DFT results

crystal; system; theory; remark; result
α-cristobalite SiO2(101) terminated by 4.9 non-geminal single silanol groups per nm²; "reaction O-Hf(C5H5)(NMe2)2* + iPrOH → O-Hf(C5H5)(NMe2)(OiPr)* + HNMe2 (co-reactant's ligand exchange; following O-H* + HfCp(NMe2)3 → O-Hf(C5H5)(NMe2)2* + HNMe2; the grafted Hf is bonded to one O of the surface), 1.63 nm² simulation cell"; HSE06-D3(BJ)//r2SCAN+rVV10; "r2SCAN+rVV10 missed its lab check on barriers; a higher saddle may lie on the way; a lower path may exist; other bonds change too"; reverse activation barrier measured from the adsorbed final state 1.13 eV
β-Si3N4(0001) with 6.0 NH2 and 6.0 NH per nm²; etch step (*N)2(*NH)SiBr + H2O(g) → (*N)2SiBr(OH)···*NH2 (H2O adding across the Si-N back bond (to *NH)), 1.50 nm² cell; rev-vdW-DF2//r2SCAN+rVV10; "r2SCAN+rVV10 missed its lab check on barriers; a lower path may exist; other bonds change too; the product isn't quite the equation's"; reverse barrier 2.53 eV
clean wurtzite ZnO(10-10) surface; ligand transfer O* + Hhfac → O-H* + hfac*, which hands hfac to a top Zn atom (originally bonded to 3 O), in-plane supercell area: 1.34 nm2; HSE06-D3(BJ)//r2SCAN+rVV10; "not checked against measurements; a higher saddle may lie on the way; a lower path may exist; the saddle covers only a later part of the step; the saddle covers only part of the step; the saddle may be that of another motion"; reverse barrier 0.14 eV
a regular O atom near the interface of amorphous HfO2 on amorphous In2O3; 5.5 Å into the amorphous HfO2 from interface 2, total charge +1, reaction: O-H → H on another O, sought towards the channel's middle; hybrid DFT (HSE06); "one path at one site in one model; not checked against measurements"; reverse barrier 0.12 eV
near-interface N dangling bond back-bonded to two Si for Si3N4 on Si(001); 1.6 Å into the amorphous Si3N4 from interface 2, total charge +1, reaction: N-H → bare N + H in a nearby bond; HISS; "one path at one site in one model; the atom ends bonded to another, not bare; a carrier stays in the bands, so the reacting atoms have another charge; not checked against measurements"; "reverse barrier 1.39 eV; reaction energy 2.19 eV"
a-HfO2/a-InGa3Zn2O8 interface with a nearby oxygen vacancy; 6.3 Å into the amorphous InGa3Zn2O8 from interface 1, total charge +2, reaction: H in the O vacancy + H on a nearby anion → the vacancy + H2; HISS; "one path at one site in one model; the H2 is bound to the site; a doubtful saddle; the end is hardly a minimum; an unconfirmed saddle; not checked against measurements"; reverse barrier 0.01 eV
clean Si(001)-2x1, rebonded SB-stepped; reaction PH3(g) → PH2* + H* (dissociative adsorption) at the two atoms of the upper terrace's last dimer (bare Si and bare Si), 4.73 nm² simulation cell; r2SCAN+rVV10; "this method missed its lab check on barriers; a bare dimer is flat rather than buckled in some state; a structure isn't fully relaxed; other bonds change too; the steps were kept buckled, though a level form with spins is lower in some methods"; reverse barrier 1.81 eV
GaN(0001) with a mixed termination of 75% Ga–NH2 and 25% Ga–NH3; etch step *Ga + *NH2 + HF(g) → *Ga-F + NH3(g) (HF turning NH2 into NH3), in-plane supercell area: 1.05 nm2; rev-vdW-DF2//r2SCAN+rVV10; "not checked against measurements; a barrierless path may exist; a higher saddle may lie on the way; the polar slab has an unscreened field; the saddle covers only a later part of the step; the saddle covers only part of the step"; reverse reaction barrier with the products still adsorbed 0.26 eV